OFR2 predicts that the Sn_Al defect in AlMgZr6 (space group P4/mmm, tetragonal) (1-in-4 replacement) (remark: doubtful: it includes the strain energy of another functional's geometry) has a ΔE_sub of -0.41 eV. vdW-DF-cx predicts that H3LiMg (space group R-3, rhombohedral) (remark: doubtful: it includes the strain energy of another functional's geometry) has an E_form of -0.35 eV atom⁻¹. GGA-PBEsol gives the Ni_Co× defect in CoNi2Pd (space group Cm, monoclinic) (36-atom supercell, elemental reference states) a ΔE_f of 0.11 eV. optB88-vdW predicts that Sc3Ru2Al (space group P4/mmm) has an average DOS within approximately ±0.2 eV of the Fermi level of 0.514 states/eV per atom.